DFT results

Within GGA-PBEsol, a substitutional gallium impurity at the beryllium site in hexagonal Be2Hf (P6/mmm) (1-in-24 replacement) is found to have a density of states within about 0.4 eV of the Fermi level of 0.555 states/eV per atom.
Within DFT-LDA, a neutral tellurium antisite on the scandium site (next to 6 Sb) in hexagonal Sc3Sb2Te (P63/mmc) (48 atoms/cell) is found to have a density of states within about 0.4 eV of the Fermi level of 0.538 states/eV per atom.